* MnNaSbO$_4$ (Imma, orthorhombic): r2SCAN+U formation energy -1.83 eV/atom